DFT results

Q: What does DFT-r2SCAN give for hcp Ru (11-24)[1-100] symmetric tilt grain boundary containing Ta (one solute atom per 0.65 nm²) (remark: not checked against measurements; the host has moments that may be an artifact)?
A: The free-surface segregation energy from a substitutional site in bulk Ru (negative if bound) (solute at its most stable site on either fracture surface) is -0.42 eV.